First-principles data

r2SCAN+rVV10 predicts that TlAuBr6 (thallium gold bromide) [P-1, #2] has a (V_xx − V_yy)/V_zz at the Tl site of 0.20, a V_zz(Au) of 6.50 ×10²¹ V/m², a (V_xx − V_yy)/V_zz at the Au site of 0.06, a magnitude of e²qQ/h at the Au site of 86.0 MHz and a position of the highest-frequency peak in the gold NQR spectrum of 43.0 MHz. r²SCAN predicts that ScZrPtGa [Amm2] has a (V_xx − V_yy)/V_zz at the Zr site of 0.09. r²SCAN predicts that MoNi4Pt3 [I4/mmm] has a (V_xx − V_yy)/V_zz at the Ni site of 0.36. r²SCAN predicts that the Ba-La-Ir compound BaLa8Ir5 [C2/m, #12] has a (V_xx − V_yy)/V_zz at the Ba site of 0.24. r²SCAN predicts that the Ba-Pd-Pt-In compound Ba2Pd3PtIn4 [P-4m2, #115] has a (V_xx − V_yy)/V_zz at the Ba site of 0.14, a V_zz(Pt) of 20.0 ×10²¹ V/m² and a (V_xx − V_yy)/V_zz at the Pt site of 0.00. r²SCAN predicts that LiMn3S6 [C2/m] has a (V_xx − V_yy)/V_zz at the Li site of 0.05. r²SCAN gives NiRhIr2 [Pmm2] a (V_xx − V_yy)/V_zz at the Rh site of 0.66. r²SCAN predicts that the Ba-Sr-Zn compound Ba3SrZn2 [P4/mmm, #123] has a (V_xx − V_yy)/V_zz at the Sr site of 0.00 and a (V_xx − V_yy)/V_zz at the Zn site of 0.00. r²SCAN gives the Ta-Nb-Ir compound Ta2NbIr3 [Imma, #74] a (V_xx − V_yy)/V_zz at the Nb site of 0.75. r²SCAN predicts that Ca2MgZnN (calcium magnesium zinc nitride) [P4/mmm, #123] has a (V_xx − V_yy)/V_zz at the Ca site of 0.12. r²SCAN gives AlCa2FeO3P [P4/nmm, #129] a (V_xx − V_yy)/V_zz at the P site of 0.53.